Formula; Space group; Case; Method; Remark; Result
Ga₅Co₄Rh; P4/mmm; -; HSE06; -; magnetic moment per atom 0.34 μB per atom
HCoO2; R-3m; (11-20) surface, 11.4 Å film; r2SCAN; -; EA 4.96 eV
Ga₂SeTe₂; Cc; As_{Se}, 1 in 6; r2SCAN; -; "total magnetic moment per cell 1 Bohr magnetons; maximum local spin moment 0.418 Bohr magnetons"
La2PdAs; Cmcm; (001) surface, 8.7 Å film; rMS-RPBEl; -; WF 2.67 eV
Sc₈TeSe₃; Amm2; -; r2SCAN+SOC; doubtful: it includes the strain energy of another functional's geometry; formation enthalpy -1.02 eV/atom
Ni₃PdCo₂; C2/m; (1 0 0) surface plane, 8.2 Å film; PBEsol; -; "electronic density of states near the Fermi level (within about 0.2 eV) 1.321 states/eV per atom; spin polarization near EF -78.17 %; maximum local spin moment 1.887 Bohr magnetons"
ScRuNiZn; F-43m; La substituting for Sc, 1 in 8; PBEsol; -; energy of substitution 1.36 eV
L12 Pd₃Fe; -; (3 1 1) surface plane, 3.5 Å film; PBEsol; -; surface energy γ 2.06 J/m²
AlKSe₂; C2/c; -; LDA; doubtful: it includes the strain energy of another functional's geometry; formation enthalpy -1.10 eV/atom
Pb₇S₃Se₃Te; P1; neutral V_{Se} (site 2 of 3), 28-atom cell, from the pure elements; HSE06; -; defect formation enthalpy ΔHf 2.43 eV
Ga₂PdRu; Fm-3m; neutral Ga_{Ru}, 32-atom cell, from the pure elements; r2SCAN; -; defect formation enthalpy ΔHf 1.73 eV
thallium(I) molybdate (Tl₂MoO₄); C2; vanadium-for-molybdenum substitution, 1 in 4; r2SCAN; -; "total magnetic moment per cell 1 Bohr magnetons; maximum local spin moment 0.250 Bohr magnetons"
BeMgSe₂; I-42d; (1 1 0) surface plane, 6.0 Å film; r2SCAN; -; IP 6.12 eV
Au₅SiSb; P4/mmm; -; HSE06; doubtful; electronic density of states near the Fermi level (within about 0.4 eV) 0.237 states/eV per atom
Heusler AlRu₂Nb; -; W_{Nb}, 1 in 8; HSE06; -; electronic density of states near the Fermi level (within about 0.4 eV) 0.147 states/eV per atom
Ta₂Sr₃O₈; R-3m; -; r2SCAN; -; atomic volume 15.8 A^3/atom